{"formula": "aqueous Ge–H bond cleavage in GeH3-H by H2O with the assistance of NH3", "case": "direct mechanism with no adduct intermediate, 3 additional explicit waters, etchant concentration 1 mol/L", "xc": "ωB97M-V/SMD//B3LYP-D4", "remark": "this method missed its lab check", "electronic energy of the reactant complex relative to the isolated reactants [kJ/mol]": -16.5, "electronic energy of the transition state relative to the separated reactants (Ge-O forms, Ge-H breaks and H transfer) [kJ/mol]": 116.3, "E_elec(PC) rel. to isolated reactants [kJ/mol]": 2.3}
{"formula": "combined attack of HF and H3O⁺ on a GaCl2(H2O)-NHGa(OH)2(H2O) cluster representing GaN with Ga–N bond rupture in aqueous medium", "case": "extra explicit H2O: 3, etchant: 1 mol/L, preassociated, pathway: metal binds incoming ligand first", "xc": "ωB97M-V/SMD//B3LYP-D4", "remark": "this method missed its lab check; includes the metal's uptake of water; the metal may hold too few waters; forms with a further bridge, which can be much lower, were left out", "electronic energy of the reactant complex relative to the isolated reactants [kJ/mol]": -132.8, "electronic energy of transition state 1 (gallium–fluorine bond formation) referenced to the infinitely separated reactants [kJ/mol]": -112.8, "electronic energy of the uncleaved intermediate with a new non-water group attached to the metal, relative to the sum of the isolated reactant energies [kJ/mol]": -127.8, "ΔE(TS2, Ga–N cleavage) relative to separated reactants [kJ/mol]": -64.4, "E_elec(PC) rel. to isolated reactants [kJ/mol]": -158.4}